Computed values

1. 180° polarization domain wall on (10$\bar{1}$0) in wurtzite-structure Al$_{0.833}$Mg$_{0.083}$Hf$_{0.083}$N, IDB* zigzag wall, one random alloy configuration, 216-site supercell: r2SCAN on r2SCAN+rVV10 geometries (remark: not checked against measurements; the path didn't fully converge) average domain wall migration barrier per unit area for a one-step advance of a flat wall 357 mJ/m²
2. adsorbed CH$_3$CCH on the Al-terminated γ-TiAl(110) surface: RPBE//rev-vdW-DF2 (remark: the same calculation in rev-vdW-DF2 missed its lab check on binding energies) ΔG of adsorption at 200 °C and a pressure of 10 Pa, harmonic adsorbate model -0.21 eV, ΔG of adsorption at 300 °C and a pressure of 10 Pa, harmonic adsorbate model 0.06 eV, ΔG of adsorption at 400 °C and a pressure of 10 Pa, harmonic adsorbate model 0.32 eV
3. amorphous indium gallium zinc oxide with an atomic ratio of In:Ga:Zn = 2:1:1, O atom (bonded to 2 In and 1 Ga at 1.82 to 2.12 Å), sample 7, generated by quenching, no defect introduced: r2SCAN (remark: such values missed their lab check; a learned potential made the glass; the sign means little, as η is near 1) ¹⁷O NMR quadrupolar coupling parameter C_Q -3.33 MHz, asymmetry parameter of the nuclear quadrupole interaction 0.96
4. bare TiN(100), reaction MoO2Cl2 → MoO2Cl* + Cl* at a full inhibitor layer of bis(dimethylamino)dimethylsilane (bound by SiMe2(NMe2)2 → SiC4H12N* + C2H6N*; 1.1 per nm²), 1.78 nm² cell: rev-vdW-DF2//r2SCAN+rVV10 (remark: not checked against measurements) reaction energy to the adsorbed products, relative to the separated reactants -3.36 eV
5. reaction Ru(chd)(CO)2* → Ru(CO)2* + chd* on Ru(10-15), chd: 1,3-cyclohexadiene: harmonic transition-state theory on r2SCAN+rVV10//rev-vdW-DF2 (remark: the same calculation in rev-vdW-DF2 missed its lab check on barriers; the barrier may be far too high, as the path may not begin at the reactant's lowest pose) log10(k$_f$/s⁻¹) at 200 °C 4.8, log10(k$_f$/s⁻¹) at 300 °C 6.4, log10(k$_f$/s⁻¹) at 400 °C 7.5, log10 k$_b$ (s⁻¹ per site, unit coverages) at 300 °C 3.4
6. hydroxylated monoclinic HfO2(001), with 7.6 bridging OH per nm², reaction O-H* + AlMe3 → O-AlMe2* + CH4 (first ligand exchange), 1.06 nm² supercell: transition-state theory on r2SCAN+rVV10 (remark: this method missed its lab check on barriers) log10 of the rate constant (s⁻¹) for reaction from the adsorbed state at 100 °C 8.2, log10 of the rate constant (s⁻¹) for reaction from the adsorbed state at 200 °C 9.3, log10 of the rate constant (s⁻¹) for reaction from the adsorbed state at 300 °C 10.1, log10 of the rate constant (s⁻¹) for reaction from the adsorbed state at 400 °C 10.6
7. Si (Fd-3m) doped with 1.85 at.% substitutional As (9.2×10²⁰ cm⁻³), periodic neutral impurities, r2SCAN lattice of the undoped host, spin-orbit coupling neglected: LAK on r2SCAN geometries (remark: not checked against measurements) shift of the valence band maximum on doping, referenced to the host atomic cores -0.061 eV, valence-band-edge spectral weight after doping 99 %, As-projected weight of the valence-band edge 1.6 %, dopant-induced CB edge shift (host-core reference) -0.073 eV, unfolded weight at the conduction band edge E$_c$ 94 %, fraction of the conduction band edge state on arsenic 4.5 %
8. Mn at the Σ9 (114)[1-10] symmetric tilt grain boundary in fcc Cu, substituting for Cu on the boundary plane, one solute atom per 1.08 nm²: r2SCAN (remark: this method missed its lab check) ΔE$_{seg}$ (bulk Cu substitutional reference, negative = exothermic segregation) 0.03 eV
9. the gas-phase protolysis MoH2Cp2 + HCl → MoHCp2Cl + H2: transition-state theory with Eckart tunneling on r2SCAN-D4//ωB97X-D3(BJ) (remark: the same calculation in ωB97M-V missed its lab check on rates) log10 of the high-pressure-limit rate constant (cm³ molecule⁻¹ s⁻¹) at 100 °C -26.6, log10 of the high-pressure-limit rate constant (cm³ molecule⁻¹ s⁻¹) at 200 °C -23.6, log10 of the high-pressure-limit rate constant (cm³ molecule⁻¹ s⁻¹) at 300 °C -21.6, log10 of the high-pressure-limit rate constant (cm³ molecule⁻¹ s⁻¹) at 400 °C -20.2
10. gaseous AgCl(C2H4)⁻, doublet, anion of: chloro(ethylene)silver: ωB97X-D3(BJ) ZPVE 1.379 eV, lowest harmonic wavenumber ν̃_min 70 cm-1, highest normal-mode frequency (harmonic) 3216 cm-1
11. bare RuAl (110) substrate, surface Ru atom (bonded to 6 Al and 4 Ru, and to 2 C of the adsorbate; 0.2 Å above the adsorbate-free surface's top heavy atom; one of 2 alike) beside reacted Cr(CO)6 (split into C5CrO5 (on Al and Ru) and CO (on Al and Ru)), surface coverage 1.00 nm⁻²: PBEsol ΔSCF on r2SCAN+rVV10 geometries (remark: its lab check passed, but had no case like this; other products may be lower) Ru 3d5/2 relative binding energy (substrate line set to zero) 0.48 eV
12. thermal ALD of MoSi$_2$ with MoF$_5$ precursor followed by SiH$_3$Cl co-reactant on MoSi$_2$(10$\bar{1}$1) (hexagonal phase, Si termination), doses: 10 Pa for 2 s then 100 Pa for 10 s, with 5 s purges: a mean-field microkinetic model on r2SCAN+rVV10//rev-vdW-DF2 (worse than guessing on published processes) (remark: this model missed its lab check; some by-products' volatility is assumed; saturation is unsure, as dense layers rebuild the surface; no growth of MoSi2; that may be false, as this functional puts deposition too far uphill; not yet steady) net per-cycle Mo growth at 100 °C 0.0094 atoms/nm², net per-cycle Si growth at 100 °C 0.00 atoms/nm²
13. SiF$_3$(ads) → SiF$_2$(ads) + F(ads) on CoSi(100) with mixed Co/Si termination: r2SCAN+rVV10//rev-vdW-DF2 (remark: not checked against measurements; the slab's lower magnetic state isn't used) ΔE$_{rxn}$ (species adsorbed separately) 0.57 eV
14. reaction MoH2Cp2(g) + 20/3 O3(g) → Mo(s) + 10 CO2(g) + 6 H2(g): optB88-vdW//rev-vdW-DF2 (remark: this method missed its lab check, putting depositions too far uphill) electronic reaction energy ΔE$_r$ -49.85 eV, reaction Gibbs energy at 200 °C with all gaseous species at partial pressures of 1 bar -55.45 eV, reaction Gibbs energy at 300 °C with all gaseous species at partial pressures of 1 bar -56.49 eV, reaction Gibbs energy at 400 °C with all gaseous species at partial pressures of 1 bar -57.55 eV
15. 3R-MoS$_2$ (R3m, No. 160), Ti$_\text{i}$ center: HSE06 (remark: a lower state may be missing; a less sure level; may be too deep; less sure for a partly filled d or f shell; a charge may not be stable; this method missed its lab check) transition level ε(+2/+1) measured from the VBM 0.99 eV, transition level ε(+2/+1) measured down from the CBM 0.35 eV, transition level ε(+1/0) measured from the VBM 1.18 eV, transition level ε(+1/0) measured down from the CBM 0.16 eV
16. Si-Si bond-breaking attack of OH⁻(aq) on the SiHF$_2$-SiH$_3$ cluster model of silicon, associative attack at 1 molar etchant, with 3 more water molecules included explicitly: ωB97M-V/SMD//B3LYP-D4 (remark: this method missed its lab check) complexation free energy at 25 °C (reactant complex minus separated reactants) 32.2 kJ mol⁻¹, Gibbs free energy of the first intermediate (adduct) relative to the separated reactants at 25 °C -60.2 kJ mol⁻¹, Gibbs free energy of TS2 (Si–Si bond cleavage) relative to the separated reactants at 25 °C -13.9 kJ mol⁻¹, ΔG(IM2) relative to isolated reactants (bond cleaved, new group on central atom, T = 25 °C) -23.5 kJ mol⁻¹, Gibbs free energy of TS3 (2 H transfers) relative to the separated reactants at 25 °C -18.6 kJ mol⁻¹, product-complex free energy at 25 °C, referenced to the free reactants -180.7 kJ mol⁻¹
17. acidic hydrolysis of Si(CH$_3$)$_3$-OSi(CH$_3$)$_3$ at the Si-O bond by H$_3$O⁺ in aqueous solution, 1 M etchant, +3 explicit H2O, direct reaction, no adduct formed: LC-ωPBE-D3(BJ)/SMD//B3LYP-D4 (remark: this method missed its lab check; the change with temperature is unreliable; a structure keeps a stray imaginary mode; probably too high, as the hydronium must stay beside the bond) log10 of the reaction rate per bond in 1/s from the Eyring equation at 80 °C with 1 M etchant -1.5, log10 of the reaction rate per bond in 1/s from the Eyring equation at 160 °C with 1 M etchant -0.3
18. H-terminated Si(001)-(2×1), reaction GeH3(g) + H* → GeH4(g) (abstraction by a radical) at a surface Si atom, 2.36 nm² supercell: transition-state theory on HSE06-D3(BJ)//r2SCAN+rVV10 with a ωB97M-V cluster correction (remark: r2SCAN+rVV10 missed its lab check on barriers; a barrierless path may exist) log10 of the rate constant (s⁻¹) for reaction from the adsorbed state at 800 °C 11.9
19. all-amorphous Al$_2$O$_3$-on-InGaZnO$_4$ stack, O atom (bonded to 1 Al at 1.72 Å, 1 Zn at 1.87 Å and 1 In at 2.08 Å; 3.1 Å from the defect's centre; 2.0 Å into the amorphous InGaZnO4 from the interface) at an O vacancy with added 2 F (charge 0; 0.5 Å into the amorphous Al2O3 from the interface) in a stack: r2SCAN ΔSCF on HSE06 geometries (remark: atoms' shifts narrowly missed their lab check; one small model of the interface; includes a wider rearrangement of the stack; atoms move off their sites) O 1s binding energy shift with respect to the same atom without the defect 1.02 eV
20. orthorhombic Ga$_2$LuPd (Cmcm, No. 63), structure optimized with r2SCAN, axes chosen so that b > c > a: HSE06 + Boltzmann transport with a constant mean free path (remark: the same calculation in r2SCAN missed its lab check) single-band carrier concentration at 295 K from the absolute value of the mean R$_H$ 1.58 ×10²² cm⁻³, Hall mobility per nm of mean free path at 295 K 2.59 cm² V⁻¹ s⁻¹
21. additional O atom in a-Ta$_4$N, in one cell, at the highest saddle of the easiest endless path, with nearby atoms Ta 2.02, Ta 2.06, Ta 2.17, N 2.32, Ta 2.40 Å away: r2SCAN (remark: a learned potential made the glass; no mode is imaginary here, as the unstable one also moves the host) vibrational frequency ν$_{min}$ of O (lowest of 3 modes, fixed host) 136 cm-1, second-highest of the three vibrational frequencies of O in the frozen host 410 cm-1, highest of the three normal-mode frequencies of oxygen in a rigid host 612 cm-1
22. NiCl$_2$(10$\bar{1}$4), reaction Ni* + 2 Cl* + CO(g) → Ni vacancy + NiCl2(CO)(g) at a top Ni atom (originally bonded to 5 Cl), 1.44 nm² surface cell: ωB97M-V//r2SCAN+rVV10 (remark: not checked against measurements; another spin state is close in energy) overall reaction energy, normalized per atom removed 3.07 eV
23. Cu2O(100) with 5.6 bridging OH per nm² (a model of copper's native oxide) versus amorphous SiO2 with 4.1 OH per nm², initial uptake of tricarbonyl(trimethylenemethane)ruthenium after the inhibitor aniline (100 Pa; a full layer wherever it stays), precursor at 10 Pa: transition-state theory on HSE06-D3(BJ)//r2SCAN+rVV10 (no better than guessing on published processes) (remark: r2SCAN+rVV10 missed its lab check on sticking probabilities; first steps on ideal surfaces, not a film's selectivity; one patch of a glass that a learned potential made; the limits are for a further step that takes 1 s or no time; the reference surface relaxed to a lower form; the slab has a lower form; this approach missed its lab check on selectivity; uptake on oxidised Cu may be too low) lower limit of log10(uptake rate on oxidized Cu / uptake rate on SiO$_2$) at 250 °C -36.9, lower limit of log10(uptake rate on oxidized Cu / uptake rate on SiO$_2$) at 350 °C -30.8, upper limit of lg(R_Cu,ox/R_SiO$_2$) at T = 250 °C -34.6, upper limit of lg(R_Cu,ox/R_SiO$_2$) at T = 350 °C -26.9
24. first intermediate in the aqueous cleavage of the Si-N bond of Si(CH3)(NH2)2-NHSiH3 (a cluster model of SiCN) by water (helped by H3PO4), 3 further explicit waters, etchant at 1 mol/L, associative path; at this point: adduct: ωB97M-V/SMD//B3LYP-D4 Si-N Wiberg bond order (bond to the leaving group) 0.75, partial charge on the central Si from IAO population analysis 1.64 e, IAO charge q(N) of the leaving atom -1.15 e, Si-O WBO (newly formed bond) 0.38
25. cubic O$_3$Y$_2$ (Ia$\bar{3}$, No. 206), Ta$_\text{i}$ center: r2SCAN with HSE06 band edges (remark: a lower state may be missing; spin-orbit coupling matters here, and is left out; less sure for a partly filled d or f shell; the host's gap may be too narrow) transition level ε(+2/+1) measured from the VBM 4.18 eV, transition level ε(+2/+1) measured down from the CBM 1.47 eV, transition level ε(+1/0) measured from the VBM 4.50 eV, transition level ε(+1/0) measured down from the CBM 1.15 eV, transition level ε(0/−1) measured from the VBM 5.02 eV, transition level ε(0/−1) measured down from the CBM 0.63 eV
26. an isolated pair of neutral Ag and Hg atoms, lowest electronic state found, spin-unrestricted: scalar-relativistic r2SCAN number of unpaired electrons (n$_α$ − n$_β$) at r = 1 Å 3, number of unpaired electrons (n$_α$ − n$_β$) at r = 1.1 Å 3, number of unpaired electrons (n$_α$ − n$_β$) at r = 1.2 Å 3, number of unpaired electrons (n$_α$ − n$_β$) at r = 1.3 Å 1, number of unpaired electrons (n$_α$ − n$_β$) at r = 1.4 Å 1, number of unpaired electrons (n$_α$ − n$_β$) at r = 1.5 Å 1
27. the gas-phase dissociation BH(PH3) → BH + PH3: ωB97M-V//ωB97X-D3(BJ) (remark: not checked against measurements) D_0 0.72 eV
28. aqueous oxidation of the Si-H bond of Si(OSiH3)2(SiH3)-H (a cluster model of silicon's native oxide) by peracetic acid, with 3 extra water molecules treated explicitly, 1 mol L⁻¹ etchant, oxidation via a multistep mechanism: PBE0-D3(BJ)/SMD//B3LYP-D4 (remark: this method missed its lab check) maximum Gibbs energy rise from the reactants or any minimum to a later transition state at 25 °C 85.9 kJ mol⁻¹, log10 of the reaction rate per bond in 1/s from the Eyring equation at 25 °C with 1 M etchant -2.2
29. clean AlN(10-10), reaction In (adatom) + Al (top layer) → In (top layer) + Al (adatom) (an adatom's exchange into the top layer), 1.23 nm² cell: HSE06-D3(BJ)//r2SCAN+rVV10 (remark: not checked against measurements) energy change of the reaction 2.28 eV
30. amorphous indium gallium oxide with an atomic In:Ga ratio of 1:2, In atom (neighbours O at 2.12, 2.14, 2.18, 2.21, 2.26 and 2.57 Å; nearest metal Ga at 3.22 Å; 5.01 Å from the defect) at an O vacancy holding one H (charge 0; as H on metal; the missing O was bonded to 2 In and 1 Ga; nearest metals In at 1.8 Å, Ga at 1.9 Å, In at 2.4 Å, Ga at 3.2 Å and Ga at 3.3 Å): LAK on r2SCAN geometries (remark: a learned potential made the glass; it may ionize in a larger cell; this form is never the stable one in HSE06) integrated s spin density within the atom's PAW sphere 0.003 electrons, p component of the local spin magnetization in the PAW sphere 0.000 electrons, d-orbital spin population in the atom's PAW sphere 0.000 electrons
31. amorphous In-Ga oxide (In:Ga = 3:1), In atom (bonded to 6 O; to 5 O without the defect; 2.54 Å from the defect) at interstitial H (charge -1; as a hydroxyl; nearest metals In at 2.5 Å, In at 2.7 Å, In at 2.7 Å, In at 2.7 Å and In at 2.8 Å): HSE06 on r2SCAN geometries (remark: such values missed their lab check, which had only other elements; a learned potential made the glass; it may ionize in a larger cell; metals trap two of the electrons, and in HSE06 such forms are almost never as stable as charge +1) ¹¹⁵In quadrupolar coupling constant C_Q -187 MHz
32. SiClF$_2$(ads) → SiClF(ads) + F(ads) on NiSi(111) with mixed Ni/Si termination: rev-vdW-DF2 F-Si bond length in the transition state (breaking bond) 2.15 angstrom, ν‡ (magnitude of the imaginary frequency, fixed slab) 117 cm-1, transition-state net Bader charge of the adsorbate -0.56 e, ZPE correction to E$_a$,fwd -0.04 eV